DFT results

Q: What does PBE+D3(BJ) give for VPt2Se4Te2 (P-3m1) (at 2 GPa)?
A: The density of states within about 0.2 eV of the Fermi level is 0.484 states/eV per atom, the spin polarisation near the Fermi level is 67.80 % and the largest spin moment on one atom is 1.657 μB.

Q: What does DFT-PBE give for a 2D slab of SnTiSe4 (-0.75% biaxial strain in its plane)?
A: The computed band gap is 0.0 eV.

Q: What does DFT (LDA) give for Co8NbTa2Ti (R3m)?
A: The net magnetic moment is 0.0 μB per atom.

Q: What does PET-OMAD-S (machine-learned potential) give for Ti2Ge2SeS (P4mm)?
A: The lowest optical phonon at the zone centre (negative if imaginary) is 111.3 cm⁻¹.

Q: What does DFT-PBE give for AlIn2NAs2 (Imm2)?
A: The formation energy is -0.1 eV per atom.

Q: What does HSE06@PBE give for B4N3P (Imm2)?
A: The computed smallest direct gap is 2.165 eV.

Q: What does DFT (LDA) give for CSiO4 (P321)?
A: The lowest optical phonon at the zone centre (negative if imaginary) is -174.0 cm⁻¹.

Measurements on unstrained Ir (Fm-3m) find a = 3.84 Å and a density of 22.4 g/cm³ (from specific gravity).
Task: estimate the DFT-PBE result for fcc Ir (Fm-3m) (-0.75% biaxial strain in the (111) plane).
Answer: lattice constant a 3.856 Å, density 22.26 g/cm³, mean distance to the nearest neighbour 2.716 Å, shortest distance from Ir to its first shell of neighbours 2.716 Å, longest distance from Ir to its first shell of neighbours 2.738 Å and strain normal to the (111) plane 0.415 %

Task: estimate the DFT-r2SCAN result for Ge2Au2Te5 (P3m1) (P3m1 order with 14% unlike pairs).
Answer: density of states within about 0.4 eV of the Fermi level 0.387 states/eV per atom

Task: estimate the HSE06@PBE result for SnHfSr2O6 (I4/m).
Answer: computed smallest direct gap 6.008 eV

Task: estimate the DFT-PBEsol result for Co3RuSi4 (R3) (-1% biaxial strain in the (0001) plane).
Answer: lattice constant a 6.255 Å, lattice constant c 7.860 Å, density 7.298 g/cm³, mean distance to the nearest neighbour 2.302 Å, shortest distance from Ru to its first shell of neighbours 2.356 Å and longest distance from Ru to its first shell of neighbours 2.773 Å

Q: What does DFT-PBE give for TiSnPb2O6 (P4mm)?
A: The mean electron effective mass is 0.55 electron masses.